Relaxed structures from a DFT study of one Sr atom on free-standing monolayer 1H-WS2 with two neighbouring S vacancies in the upper face

They can include metastable forms and reference structures, such as a clean host or a free molecule. Learned potentials proposed many of the starting structures, and made any amorphous part.

A slab (S52SrW27), relaxed in r2SCAN+rVV10:
80
Lattice="14.2655 8.2362 0 -14.2655 8.2362 0 0 0 17" pbc="T T F"
S -0.788 1.366 6.348
S 0.794 15.119 6.308
S 2.411 1.473 6.409
S 11.874 6.873 6.42
S -2.387 4.108 6.517
S 0.802 4.14 6.495
S -10.271 6.888 6.46
S 10.312 9.636 6.521
S -0.827 12.336 6.474
S 2.369 12.363 6.485
S -5.548 4.13 6.571
S 7.126 4.144 6.597
S 3.975 4.15 6.578
S -7.127 6.89 6.57
S -3.967 6.875 6.581
S -0.799 6.886 6.56
S 2.381 6.885 6.579
S 5.549 6.888 6.603
S 8.717 6.889 6.577
S -5.554 9.628 6.595
S -2.389 9.62 6.579
S 0.785 9.622 6.567
S 3.957 9.626 6.581
S 7.138 9.626 6.585
S -8.713 9.65 6.568
S -3.986 12.365 6.562
S 5.555 12.366 6.55
W 0.764 2.216 7.94
W -11.958 7.871 7.869
W 0.705 13.358 7.939
W -0.774 15.996 7.875
W -2.293 2.222 8.012
W 3.924 13.313 8.046
W 3.929 2.298 8.11
W -3.952 5.024 8.123
W -0.795 5.012 8.077
W 2.364 5.032 8.116
W -7.141 5.055 8.127
W 8.726 5.063 8.144
W -8.742 7.81 8.1
W -2.377 7.788 8.139
W 0.786 7.791 8.133
W 10.367 7.805 8.087
W -3.96 10.549 8.145
W 8.744 10.538 8.13
W -0.795 10.561 8.118
W 2.355 10.567 8.112
W 5.543 10.552 8.136
W -2.356 13.321 8.062
W 5.542 5.054 8.162
W -5.551 7.79 8.15
W 3.953 7.803 8.155
W 7.146 7.805 8.155
W -7.142 10.547 8.155
S 2.2 1.29 9.613
S -2.322 4.023 9.625
S 0.745 3.994 9.593
S -10.461 6.93 9.562
S 10.426 9.614 9.643
S -0.766 12.486 9.631
S 2.281 12.496 9.596
S -2.179 15.207 9.613
S -5.541 4.13 9.69
S 3.926 4.113 9.696
S 7.139 4.145 9.717
S -0.792 6.832 9.676
S -7.172 6.884 9.689
S -3.953 6.852 9.7
S 2.355 6.857 9.7
S 5.548 6.893 9.719
S 8.782 6.907 9.687
S -8.763 9.617 9.688
S -5.547 9.627 9.712
S -2.365 9.637 9.698
S 0.785 9.643 9.683
S 7.15 9.644 9.704
S 3.939 9.662 9.697
S -3.918 12.413 9.678
S 5.495 12.411 9.659
Sr 0.974 15.21 10.691

A slab (S52SrW27), relaxed in r2SCAN+rVV10:
80
Lattice="14.2655 8.2362 0 -14.2655 8.2362 0 0 0 17" pbc="T T F"
Sr 0.851 0.491 5.864
S -0.858 1.382 7.782
S 2.517 1.454 7.807
S 0.767 15.04 7.783
S -2.408 4.108 7.931
S 0.805 4.137 7.88
S -10.281 6.866 7.881
S 11.882 6.861 7.858
S 10.271 9.62 7.934
S -0.799 12.323 7.934
S 2.353 12.334 7.931
S -5.558 4.117 7.993
S 7.145 4.126 8.013
S 4 4.151 7.977
S -7.121 6.865 7.988
S -3.967 6.863 8.002
S -0.8 6.869 7.977
S 2.385 6.874 7.988
S 5.555 6.874 8.017
S 8.711 6.864 7.992
S -8.671 9.626 7.977
S -5.535 9.61 8.017
S -2.38 9.605 8.006
S 0.786 9.601 7.993
S 3.959 9.606 8.002
S 7.127 9.609 8.006
S -3.966 12.349 7.992
S 5.548 12.346 7.977
W 0.824 2.181 9.297
W 13.462 7.773 9.337
W -11.965 7.86 9.297
W -2.35 2.208 9.424
W 0.737 13.334 9.425
W 3.969 2.292 9.504
W -7.146 5.037 9.549
W -3.96 5.013 9.541
W -0.799 4.985 9.479
W 2.372 5.011 9.508
W -8.74 7.785 9.508
W 0.789 7.766 9.549
W 10.349 7.79 9.5
W 2.361 10.537 9.541
W -2.345 13.305 9.5
W 3.917 13.289 9.48
W 5.555 5.038 9.571
W 8.735 5.044 9.565
W -5.55 7.773 9.571
W -2.375 7.768 9.561
W 3.957 7.78 9.571
W 7.145 7.787 9.573
W -7.125 10.528 9.571
W -3.95 10.532 9.573
W -0.789 10.536 9.55
W 5.539 10.532 9.561
W 8.729 10.522 9.55
S 2.228 1.287 11
S 0.756 3.939 10.968
S -2.328 4.003 11.038
S -10.477 6.922 10.968
S 12.066 6.967 11.033
S 2.302 12.456 11.039
S -5.546 4.115 11.112
S 3.931 4.093 11.098
S 7.145 4.125 11.135
S -3.954 6.835 11.124
S -0.787 6.796 11.087
S 2.358 6.822 11.108
S -7.179 6.868 11.109
S 5.551 6.87 11.136
S 8.779 6.888 11.107
S -8.756 9.595 11.098
S -5.541 9.609 11.136
S -2.36 9.612 11.128
S 0.79 9.612 11.112
S 3.942 9.631 11.124
S 7.144 9.624 11.128
S 10.407 9.591 11.071
S -3.911 12.396 11.107
S 5.492 12.393 11.088
S -0.757 12.454 11.071

A slab (S52SrW27), relaxed in r2SCAN+rVV10:
80
Lattice="14.2655 8.2362 0 -14.2655 8.2362 0 0 0 17" pbc="T T F"
Sr 0.832 0.48 5.859
S -0.937 1.444 7.705
S 0.783 14.937 7.705
S -2.445 4.193 7.866
S 0.792 4.152 7.859
S -10.271 6.844 7.858
S -0.809 6.91 7.94
S -11.887 9.608 7.895
S 10.256 9.635 7.897
S -0.792 12.298 7.897
S 2.41 12.256 7.865
S 5.582 12.314 7.94
S -2.315 15.134 7.867
S -5.568 4.128 7.962
S 3.968 4.091 8.011
S 2.392 6.844 7.985
S 5.564 6.832 8.021
S -7.14 6.882 7.985
S -3.995 6.904 7.979
S 8.745 6.865 7.987
S -8.737 9.624 8.011
S -5.565 9.636 8.021
S -2.399 9.623 7.981
S 0.793 9.583 7.961
S 3.983 9.558 7.979
S 7.136 9.581 7.981
S -7.128 12.355 8.034
S -3.946 12.374 7.987
W 13.689 7.902 9.227
W 0.568 2.295 9.345
W -11.992 7.578 9.344
W -2.351 2.354 9.355
W -0.816 5.037 9.441
W 3.956 13.244 9.441
W 0.865 13.257 9.355
W -7.145 5.034 9.527
W 2.345 4.992 9.522
W -3.977 5.051 9.511
W -8.768 7.768 9.522
W -2.389 7.793 9.536
W 0.789 7.765 9.527
W 10.392 7.834 9.469
W -10.373 10.481 9.541
W -0.78 10.522 9.516
W 2.387 10.5 9.511
W 5.556 10.504 9.536
W 8.724 10.533 9.516
W -2.283 13.316 9.469
W 5.538 5.011 9.588
W -5.565 7.793 9.564
W 3.968 7.753 9.564
W 7.165 7.771 9.563
W -7.155 10.523 9.588
W -3.952 10.553 9.563
W -5.509 13.29 9.567
S -12.249 9.398 10.914
S -2.049 15.288 10.91
S 0.682 4.006 11.009
S -2.339 4.074 11.018
S -10.454 6.821 11.009
S 10.435 9.65 11.013
S -0.689 12.445 11.013
S 2.36 12.407 11.018
S -5.548 4.122 11.086
S 3.893 4.057 11.117
S -0.803 6.829 11.064
S 2.352 6.82 11.1
S -7.182 6.861 11.1
S -3.964 6.86 11.104
S 5.563 6.854 11.135
S 8.832 6.91 11.089
S -8.804 9.576 11.117
S -5.546 9.624 11.135
S -2.358 9.63 11.107
S 0.797 9.605 11.086
S 3.96 9.607 11.104
S 7.162 9.612 11.107
S -7.114 12.363 11.141
S -3.864 12.427 11.089
S 5.514 12.36 11.064

A slab (S52SrW27), relaxed in r2SCAN+rVV10:
80
Lattice="14.2655 8.2362 0 -14.2655 8.2362 0 0 0 17" pbc="T T F"
Sr 13.422 7.751 5.824
S -0.783 1.405 7.832
S 2.46 1.422 7.847
S 0.823 15.096 7.833
S 0.818 4.131 7.944
S 11.84 6.838 7.923
S -10.28 6.882 7.944
S -5.557 4.119 8.033
S -2.394 4.101 7.978
S 3.986 4.138 8.023
S -7.124 6.865 8.033
S -3.965 6.857 8.044
S -0.796 6.861 8.023
S 2.382 6.873 8.034
S 8.691 6.861 8.031
S -8.691 9.622 8.023
S -2.383 9.6 8.044
S 0.787 9.604 8.033
S 3.954 9.613 8.044
S 7.12 9.612 8.044
S 10.283 9.62 7.968
S -3.98 12.336 8.031
S -0.794 12.335 7.969
S 2.352 12.353 7.979
S 5.542 12.356 8.023
S 7.133 4.12 8.053
S 5.541 6.872 8.058
S -5.545 9.603 8.058
W 0.838 2.19 9.374
W 13.463 7.776 9.378
W -11.951 7.87 9.374
W -2.337 2.194 9.466
W 3.946 2.281 9.547
W -0.79 4.982 9.534
W 10.325 7.792 9.542
W -2.357 13.285 9.542
W 3.918 13.3 9.534
W 0.73 13.355 9.467
W -7.144 5.037 9.593
W -3.955 5.007 9.583
W 2.373 5.017 9.563
W 5.546 5.035 9.612
W 8.726 5.04 9.604
W -8.736 7.786 9.563
W -5.549 7.768 9.614
W -2.373 7.765 9.602
W 0.788 7.77 9.594
W 3.951 7.786 9.614
W 7.134 7.787 9.611
W -7.134 10.525 9.612
W -3.957 10.524 9.611
W -0.792 10.539 9.584
W 2.356 10.547 9.583
W 5.536 10.537 9.602
W 8.73 10.52 9.584
S 0.764 3.956 11.037
S -10.458 6.923 11.037
S 2.237 1.293 11.077
S -2.325 3.991 11.08
S 3.931 4.089 11.143
S -0.787 6.801 11.134
S 8.764 6.886 11.148
S 12.05 6.96 11.066
S -8.76 9.599 11.143
S 10.404 9.589 11.109
S -3.922 12.387 11.148
S 5.495 12.394 11.134
S -0.762 12.455 11.109
S 2.292 12.467 11.081
S -5.543 4.108 11.151
S 7.137 4.123 11.174
S -3.95 6.83 11.164
S 2.358 6.833 11.157
S -7.171 6.865 11.157
S 5.543 6.871 11.176
S -5.546 9.605 11.176
S -2.36 9.613 11.164
S 0.785 9.621 11.151
S 3.938 9.64 11.164
S 7.143 9.625 11.164

A slab (S52SrW27), relaxed in r2SCAN+rVV10:
80
Lattice="14.2655 8.2362 0 -14.2655 8.2362 0 0 0 17" pbc="T T F"
S -0.788 1.363 5.885
S -11.82 9.634 5.946
S 0.774 15.113 5.875
S -2.397 4.112 6.023
S 0.794 4.095 6.047
S -10.289 6.861 5.996
S 11.908 6.882 5.967
S 10.299 9.62 6.018
S -0.784 12.356 6.03
S 2.346 12.353 6.025
S -5.555 4.12 6.072
S 3.977 4.119 6.118
S -7.134 6.873 6.084
S -3.971 6.874 6.09
S -0.805 6.872 6.075
S 2.373 6.852 6.101
S 5.552 6.871 6.105
S 8.725 6.867 6.078
S -8.716 9.626 6.106
S -5.552 9.621 6.114
S -2.382 9.62 6.095
S 0.782 9.605 6.088
S 3.954 9.601 6.092
S 7.136 9.608 6.083
S 5.55 12.341 6.06
S -7.121 12.357 6.107
S -3.956 12.363 6.083
W -11.97 7.805 7.44
W 0.803 2.114 7.468
W -2.333 2.215 7.513
W 13.491 7.797 7.459
W 0.751 13.374 7.527
W -7.144 5.033 7.634
W -3.965 5.018 7.627
W -0.834 5.007 7.591
W 2.363 5.015 7.642
W -8.744 7.776 7.626
W 10.359 7.798 7.592
W 2.359 10.543 7.633
W 5.547 10.527 7.643
W 8.738 10.523 7.628
W -0.789 10.552 7.641
W -2.337 13.318 7.598
W 3.927 13.272 7.578
W 5.577 5.049 7.667
W 8.743 5.05 7.655
W -5.555 7.778 7.663
W -2.381 7.784 7.654
W 0.781 7.773 7.654
W 3.955 7.779 7.668
W 7.153 7.791 7.655
W -10.332 10.497 7.651
W -7.137 10.531 7.68
W -3.953 10.543 7.663
S -2.36 4.011 9.139
S 0.697 3.951 9.09
S -10.443 6.873 9.092
S 12.063 6.971 9.135
S 2.306 12.453 9.136
S -5.547 4.112 9.193
S 3.987 4.131 9.198
S -3.959 6.842 9.211
S -0.806 6.825 9.195
S 2.353 6.845 9.221
S -7.167 6.855 9.204
S 5.566 6.889 9.225
S 8.785 6.896 9.193
S -12.081 9.397 9.168
S -8.75 9.581 9.224
S -5.539 9.613 9.229
S -2.363 9.63 9.217
S 0.785 9.628 9.205
S 3.947 9.637 9.209
S 7.155 9.626 9.207
S 10.411 9.599 9.156
S -7.101 12.371 9.232
S -3.906 12.404 9.198
S 5.507 12.376 9.177
S -0.749 12.467 9.163
Sr 2.375 3.05 11.125

A slab (S52SrW27), relaxed in r2SCAN+rVV10:
80
Lattice="14.2655 8.2362 0 -14.2655 8.2362 0 0 0 17" pbc="T T F"
S -0.797 1.392 6.221
S 0.806 15.089 6.221
S 2.362 1.365 6.285
S 11.892 6.868 6.314
S -2.364 4.133 6.407
S 0.816 4.118 6.389
S 7.157 4.134 6.431
S 3.98 4.159 6.384
S -10.292 6.886 6.389
S 8.732 6.884 6.424
S -8.675 9.606 6.384
S 10.317 9.648 6.385
S -0.753 12.35 6.385
S -3.939 12.358 6.424
S 2.396 12.361 6.407
S -5.529 4.139 6.465
S -7.113 6.871 6.457
S -3.938 6.872 6.473
S -0.768 6.861 6.468
S 2.393 6.879 6.457
S 5.567 6.888 6.454
S -5.518 9.615 6.454
S -2.346 9.61 6.462
S 0.819 9.617 6.465
S 3.981 9.628 6.473
S 7.148 9.638 6.462
S 5.556 12.379 6.468
W 0.75 2.161 7.834
W -12.02 7.807 7.834
W 13.59 7.847 7.754
W -2.292 2.273 7.893
W 3.947 2.28 7.858
W 10.364 7.812 7.936
W -2.319 13.307 7.936
W 0.821 13.353 7.893
W -3.928 5.029 8.022
W -0.758 4.99 7.995
W 2.397 5.009 7.976
W 5.568 5.036 7.989
W -7.121 5.053 8.027
W 8.753 5.055 7.986
W -8.73 7.81 7.976
W -5.533 7.79 8.027
W -2.348 7.782 8.034
W 0.814 7.781 8.027
W 3.979 7.788 8.027
W 7.164 7.796 8.011
W -7.121 10.542 7.989
W -3.933 10.545 8.011
W 5.564 10.55 8.034
W 8.759 10.539 8.008
W -0.761 10.554 8.008
W 2.39 10.559 8.022
W 3.941 13.323 7.995
S 12.06 6.964 9.413
S 0.828 3.933 9.495
S -2.303 4.034 9.535
S 3.951 4.055 9.513
S 7.164 4.137 9.549
S 8.797 6.895 9.536
S -10.447 6.989 9.495
S -8.779 9.632 9.513
S 10.433 9.61 9.506
S -3.897 12.409 9.536
S -0.728 12.469 9.506
S 2.34 12.464 9.535
S 0.666 0.386 9.624
S -5.52 4.123 9.581
S -0.761 6.824 9.576
S 2.392 6.832 9.57
S -7.154 6.894 9.57
S -3.939 6.864 9.59
S 5.577 6.862 9.57
S -5.536 9.637 9.57
S -2.346 9.639 9.579
S 0.809 9.633 9.581
S 3.974 9.632 9.59
S 7.174 9.623 9.579
S 5.528 12.403 9.576
Sr 2.79 1.611 10.779

A slab (S52SrW27), relaxed in r2SCAN+rVV10:
80
Lattice="14.2655 8.2362 0 -14.2655 8.2362 0 0 0 17" pbc="T T F"
Sr 0.821 2.291 5.845
S -0.86 1.333 7.809
S -11.755 9.592 7.836
S 0.77 15.117 7.79
S -2.41 4.116 7.939
S 0.793 4.144 7.935
S -10.268 6.85 7.917
S 11.891 6.871 7.898
S -5.562 4.12 8.009
S 3.992 4.131 7.991
S 7.148 4.125 8.03
S -7.12 6.866 8.011
S -3.968 6.876 8.018
S -0.804 6.883 7.997
S 2.385 6.877 8.009
S 5.554 6.874 8.034
S 8.718 6.868 8.014
S -8.674 9.617 8.002
S -5.534 9.617 8.037
S -2.375 9.623 8.026
S 0.788 9.613 8.016
S 3.958 9.614 8.024
S 7.126 9.609 8.025
S 10.266 9.618 7.95
S 5.552 12.344 8.001
S -3.959 12.36 8.016
S -0.782 12.357 7.963
S 2.35 12.358 7.959
W 0.831 2.119 9.323
W -11.946 7.807 9.349
W -2.363 2.224 9.431
W -0.784 16.014 9.383
W -0.826 5 9.505
W 2.383 5.011 9.531
W -8.734 7.78 9.541
W 10.351 7.798 9.526
W -10.307 10.512 9.524
W -2.342 13.315 9.53
W 3.929 13.285 9.513
W 0.756 13.387 9.452
W -7.142 5.038 9.572
W -3.963 5.021 9.552
W 5.551 5.033 9.582
W 8.737 5.048 9.585
W -5.548 7.779 9.59
W -2.375 7.782 9.578
W 0.789 7.771 9.57
W 3.956 7.783 9.589
W 7.145 7.786 9.59
W -7.126 10.53 9.59
W -3.948 10.541 9.593
W 2.361 10.548 9.565
W 5.542 10.531 9.584
W 8.728 10.523 9.567
W -0.783 10.552 9.571
S 0.748 3.924 10.968
S -10.447 6.9 11.022
S -12.032 9.497 11.036
S -2.342 4.01 11.058
S -5.542 4.117 11.129
S 3.929 4.084 11.115
S -3.951 6.842 11.139
S -0.791 6.808 11.111
S 2.359 6.822 11.128
S -7.167 6.868 11.134
S 5.548 6.865 11.15
S 8.777 6.891 11.128
S 12.063 6.968 11.068
S -8.755 9.598 11.12
S -2.356 9.625 11.146
S 0.791 9.62 11.132
S 3.942 9.632 11.144
S 7.147 9.621 11.148
S 10.409 9.602 11.09
S -3.912 12.401 11.131
S 5.504 12.385 11.116
S -0.742 12.47 11.089
S 2.305 12.465 11.066
S 7.141 4.129 11.15
S -5.54 9.615 11.155

A slab (S52SrW27), relaxed in r2SCAN+rVV10:
80
Lattice="14.2655 8.2362 0 -14.2655 8.2362 0 0 0 17" pbc="T T F"
S -0.721 1.238 5.861
S -2.361 4.041 5.912
S -5.542 4.115 5.945
S 0.819 4.062 5.896
S 3.962 4.094 5.933
S -3.953 6.842 5.944
S -0.786 6.853 5.923
S 2.376 6.863 5.927
S 5.539 6.87 5.93
S 8.717 6.853 5.92
S -11.897 9.518 5.935
S 0.792 9.639 5.949
S 7.135 9.627 5.938
S 10.341 9.605 5.903
S -7.133 12.344 5.944
S -2.311 15.045 5.91
S -10.376 6.891 6.006
S -7.143 6.865 5.966
S -8.718 9.596 5.963
S -5.539 9.602 5.963
S -2.367 9.624 5.955
S 3.945 9.65 5.951
S -3.952 12.356 5.967
S 5.522 12.393 5.979
S -0.777 12.456 6.006
S 2.307 12.494 6.03
W -2.267 2.176 7.443
W 0.775 2.219 7.43
W 3.951 2.281 7.512
W -7.12 5.034 7.525
W -3.931 4.992 7.493
W -0.772 4.983 7.457
W 2.372 5.015 7.48
W 5.54 5.034 7.493
W 8.711 5.037 7.507
W -8.72 7.785 7.546
W -5.534 7.763 7.518
W -2.365 7.763 7.498
W 0.793 7.773 7.494
W 3.954 7.788 7.494
W 7.135 7.784 7.486
W 10.323 7.77 7.466
W -7.133 10.522 7.52
W -3.958 10.526 7.526
W -0.786 10.531 7.523
W 2.356 10.549 7.524
W 5.547 10.541 7.515
W 8.75 10.516 7.491
W -0.833 15.973 7.486
W -11.922 7.811 7.609
W -2.405 13.298 7.552
W 3.959 13.329 7.564
W 0.713 13.429 7.59
S -2.301 4.003 9.015
S 0.763 4.034 9.017
S -0.782 6.814 9.037
S 5.545 6.871 9.049
S 8.725 6.884 9.044
S 10.402 9.591 9.023
S 2.313 1.425 9.1
S -5.511 4.096 9.065
S 3.953 4.124 9.057
S 7.12 4.128 9.067
S -3.932 6.824 9.062
S 2.371 6.844 9.05
S -10.307 6.917 9.142
S -7.114 6.861 9.091
S 11.89 6.966 9.092
S -8.726 9.628 9.085
S -5.543 9.598 9.081
S -2.371 9.588 9.073
S 0.792 9.595 9.073
S 3.959 9.614 9.066
S 7.157 9.609 9.055
S -3.996 12.361 9.097
S -0.832 12.355 9.106
S 2.366 12.38 9.098
S 5.563 12.36 9.093
S 0.713 15.291 9.15
Sr 0.763 13.396 11.139

A slab (S52SrW27), relaxed in r2SCAN+rVV10:
80
Lattice="14.2655 8.2362 0 -14.2655 8.2362 0 0 0 17" pbc="T T F"
Sr 0.799 15.289 6.311
S -0.739 1.23 7.351
S -2.372 4.048 7.394
S -5.552 4.115 7.433
S 0.811 4.053 7.39
S 3.958 4.09 7.426
S -3.957 6.846 7.429
S -0.791 6.854 7.406
S 2.372 6.859 7.412
S 5.536 6.866 7.421
S 8.72 6.851 7.416
S -11.911 9.505 7.433
S -5.541 9.605 7.45
S -2.368 9.633 7.443
S 0.787 9.645 7.436
S 3.941 9.648 7.438
S 7.129 9.621 7.427
S 10.326 9.603 7.395
S -7.131 12.345 7.437
S -2.287 15.061 7.446
S -10.38 6.867 7.498
S -7.146 6.86 7.453
S -8.722 9.596 7.451
S -3.94 12.363 7.468
S 5.517 12.38 7.471
S -0.766 12.477 7.494
S 2.307 12.501 7.505
W -2.288 2.183 8.926
W 0.764 2.199 8.929
W -0.783 4.983 8.941
W -7.129 5.03 9.012
W -3.94 4.995 8.977
W 2.366 5.011 8.968
W 5.537 5.029 8.983
W 8.715 5.035 9.001
W -8.727 7.779 9.027
W -5.539 7.764 9.003
W -2.367 7.77 8.981
W 0.789 7.777 8.973
W 3.947 7.788 8.98
W 7.132 7.78 8.977
W 10.321 7.773 8.965
W -10.322 10.506 9.004
W -7.136 10.519 9.007
W -3.958 10.526 9.015
W 5.543 10.532 9.003
W 8.74 10.516 8.98
W -0.786 10.559 9.01
W 2.354 10.568 9.007
W -11.91 7.778 9.132
W 13.429 7.767 9.069
W -2.379 13.294 9.062
W 3.946 13.305 9.063
W 0.734 13.418 9.118
S -2.312 4.007 10.502
S 0.752 4.03 10.498
S 3.946 4.117 10.545
S -3.934 6.83 10.546
S -0.784 6.819 10.519
S 2.362 6.847 10.535
S 5.537 6.87 10.537
S 8.721 6.882 10.539
S 0.789 9.607 10.55
S 7.15 9.604 10.547
S 10.393 9.596 10.513
S 2.294 1.416 10.598
S -5.519 4.099 10.553
S 7.119 4.124 10.558
S -10.287 6.886 10.641
S -7.12 6.86 10.574
S 11.862 6.946 10.617
S -8.733 9.619 10.573
S -5.546 9.597 10.569
S -2.362 9.598 10.559
S 3.943 9.618 10.553
S 5.557 12.348 10.585
S -3.986 12.355 10.592
S -0.795 12.368 10.63
S 2.338 12.387 10.612
S 0.73 15.223 10.689

A slab (S52SrW27), relaxed in r2SCAN+rVV10:
80
Lattice="14.2655 8.2362 0 -14.2655 8.2362 0 0 0 17" pbc="T T F"
S -0.789 1.315 5.85
S -2.386 4.085 5.929
S 0.798 4.069 5.903
S 3.954 4.107 5.931
S -0.792 6.867 5.95
S 2.363 6.876 5.943
S 5.53 6.883 5.945
S 8.713 6.876 5.939
S -11.878 9.5 5.919
S 10.296 9.628 5.926
S -5.548 4.139 5.968
S 7.14 4.13 5.953
S -10.337 6.857 5.979
S -7.129 6.881 5.978
S -3.95 6.873 5.967
S -8.707 9.61 5.959
S -5.523 9.632 5.976
S 7.119 9.641 5.961
S -2.354 9.658 5.985
S 0.785 9.659 5.981
S 3.937 9.658 5.975
S -3.921 12.405 5.998
S 5.536 12.391 5.996
S 2.336 12.498 6.043
S -2.269 15.136 5.991
S -0.737 12.503 6.061
W 0.78 2.16 7.401
W -2.34 2.202 7.463
W 3.951 2.282 7.5
W -3.944 5.025 7.517
W -0.79 4.989 7.476
W 2.362 5.015 7.481
W 5.533 5.04 7.499
W -7.121 5.052 7.545
W 8.713 5.062 7.525
W -8.717 7.795 7.542
W -5.531 7.793 7.535
W -2.364 7.79 7.525
W 0.789 7.785 7.519
W 3.943 7.793 7.513
W 7.122 7.796 7.506
W 10.297 7.798 7.504
W -7.128 10.54 7.524
W 5.54 10.548 7.54
W 8.723 10.54 7.519
W -3.947 10.561 7.548
W -11.891 7.734 7.568
W 13.362 7.963 7.605
W -0.778 10.564 7.561
W 2.358 10.561 7.551
W 3.982 13.324 7.582
W -2.377 13.354 7.591
W 0.804 13.456 7.626
S -2.326 4.028 9.04
S 0.76 3.99 8.994
S 2.32 1.377 9.066
S -5.521 4.125 9.092
S 3.94 4.118 9.054
S 7.116 4.141 9.074
S -0.784 6.82 9.06
S 2.362 6.837 9.065
S -10.301 6.926 9.144
S -7.117 6.889 9.102
S -3.937 6.857 9.087
S 5.533 6.871 9.063
S 8.703 6.898 9.072
S -8.73 9.642 9.079
S -5.542 9.63 9.094
S -2.369 9.619 9.101
S 0.79 9.608 9.101
S 3.952 9.615 9.092
S 7.139 9.617 9.083
S 10.357 9.615 9.06
S -3.983 12.399 9.115
S -0.81 12.401 9.143
S 2.379 12.394 9.124
S 5.575 12.368 9.119
S 0.704 15.354 9.143
S 11.85 7.01 9.159
Sr 0.791 13.487 11.15

A slab (S52SrW27), relaxed in r2SCAN+rVV10:
80
Lattice="14.2655 8.2362 0 -14.2655 8.2362 0 0 0 17" pbc="T T F"
S -0.73 1.309 6.318
S 0.811 4.111 6.342
S -11.911 9.548 6.317
S 0.811 9.565 6.343
S -0.753 12.334 6.309
S 2.373 12.336 6.31
S -5.536 4.082 6.369
S -2.36 4.072 6.36
S 3.983 4.073 6.36
S -10.427 6.836 6.352
S -7.169 6.835 6.368
S -3.965 6.828 6.369
S -0.785 6.833 6.357
S 2.407 6.833 6.357
S 5.587 6.829 6.369
S 8.792 6.835 6.368
S -8.724 9.561 6.368
S -5.542 9.571 6.366
S -2.359 9.577 6.354
S 3.981 9.577 6.354
S 7.165 9.571 6.366
S 10.347 9.56 6.368
S -7.107 12.318 6.369
S -3.926 12.324 6.352
S 5.547 12.325 6.353
S -2.215 15.071 6.352
W 0.809 13.32 7.817
W -2.33 2.234 7.919
W 0.812 2.272 7.899
W -7.14 5.001 7.923
W -3.946 4.993 7.927
W -0.776 5.001 7.917
W 2.399 5.001 7.917
W 5.569 4.994 7.927
W -8.778 7.74 7.922
W -5.561 7.741 7.928
W 0.811 7.744 7.915
W 7.183 7.741 7.928
W 10.401 7.739 7.921
W -12.13 7.776 7.868
W -2.368 7.75 7.922
W 3.99 7.751 7.922
W -10.312 10.472 7.919
W -7.127 10.484 7.928
W -3.94 10.494 7.918
W -0.757 10.498 7.9
W 2.379 10.499 7.9
W 5.562 10.494 7.918
W 8.75 10.484 7.928
W -5.503 13.237 7.923
W -2.293 13.226 7.889
W 3.915 13.228 7.889
W -0.51 16.009 7.869
S -0.695 12.384 9.444
S 2.316 12.384 9.444
S -2.158 15.071 9.45
S -0.697 1.278 9.478
S -5.539 4.083 9.485
S -2.351 4.068 9.483
S 0.811 4.095 9.478
S 3.974 4.069 9.483
S -10.484 6.836 9.45
S -7.174 6.831 9.482
S -3.96 6.831 9.484
S -0.779 6.833 9.479
S 2.401 6.833 9.479
S 5.582 6.831 9.484
S 8.797 6.831 9.482
S -11.944 9.516 9.479
S -8.731 9.561 9.481
S -5.534 9.576 9.485
S -2.346 9.591 9.476
S 0.811 9.578 9.468
S 3.968 9.592 9.476
S 7.157 9.576 9.485
S 10.354 9.561 9.48
S -7.104 12.32 9.485
S -3.901 12.333 9.467
S 5.522 12.334 9.467
Sr 0.811 14.881 10.691
